{"formula": "GaCo5Mn4", "sg": "P4/mmm, No. 123", "case": "substitutional Sn impurity at the Ga site, 1 out of 4", "xc": "DFT (r2SCAN)", "density of states N(E) averaged over approximately EF ± 0.4 eV [states/eV per atom]": 0.719, "spin polarization near the Fermi level [%]": 50.37, "M_tot per cell [μB]": 68.69, "maximum atom-resolved spin moment [μB]": 3.246}
{"formula": "Fe4SiGe3", "sg": "Im-3m", "xc": "MACE-MPA-0 (machine-learned potential)", "Hill shear modulus [GPa]": 91.08, "E_Hill [GPa]": 242.8, "maximum phonon frequency at Γ (simulation cell) [cm^-1]": 309.3, "energy relative to the composition-weighted average of FeSi and FeGe in their Pm-3m forms [meV atom⁻¹]": 25.84, "polycrystalline Poisson's ratio ν (Hill average)": 0.333, "isotropic aggregate VP [km s⁻¹]": 6.498}
{"formula": "Co2Mn", "sg": "Fd-3m, No. 227", "case": "substitutional Cr impurity at the Mn site, 1 out of 8", "xc": "DFT (r2SCAN)", "density of states N(E) averaged over approximately EF ± 0.4 eV [states/eV per atom]": 0.764, "spin polarization near the Fermi level [%]": -56.37, "M_tot per cell [μB]": 57.29, "maximum atom-resolved spin moment [μB]": 3.708}
{"formula": "(100) ordered In0.8Ga0.2P0.8As0.2 surface", "sg": "Imm2, No. 44", "case": "4.1 Å slab", "xc": "DFT (r2SCAN)", "IP [eV]": 5.38}